Simulation summary

formula  space group  method  result
SbCl5  P63/mmc  HSE  theoretical E_g (direct) 2.91 eV
CuYTe2  P3m1  HSE  theoretical E_g (direct) 2.13 eV
ZnIBr  C2/m  r²SCAN  theoretical E_g (direct) 4.08 eV
SnBa2  Fm-3m  HSE  theoretical E_g (direct) 0.53 eV; calculated density 4.36 g cm⁻³; energy relative to competing phases 43 meV per atom
RbKSe  P4/nmm  HSE  theoretical E_g (direct) 2.83 eV
Re3Li2CsO12  R-3c  r²SCAN  theoretical E_g (direct) 4.72 eV
LiW2N4H3  R3m  HSE  theoretical E_g (direct) 1.90 eV
Th2SiN4  Fddd  HSE  theoretical E_g (direct) 1.96 eV